DFT results

| Formula | Case | Functional | Remark | Result |
|---|---|---|---|---|
| near-interfacial V_O defect with one N atom added, a-SiO₂ on a-InGaZnO₄ | 0.3 Å into the amorphous SiO2 from interface 1 | TASK | one site in one model; one charge is only metastable; the passivant doesn't stay bonded at the defect; a nearby site is lower; a lower state of another sort isn't counted; includes a wider rearrangement of the stack; an unsure charge correction; its depth differs with its charge; the same calculation in HSE06 missed its lab check | (+4/+3) charge transition level above the a-InGaZnO₄ VBM -0.06 eV |
| near-interfacial V_O defect with one S atom added, a-Al₂O₃ on a-InGaZnO₄ | 2.0 Å into the amorphous Al2O3 from interface 1 | TASK | one site in one model; the same calculation in HSE06 missed its lab check | (+2/0) charge transition level above the a-InGaZnO₄ VBM 1.14 eV |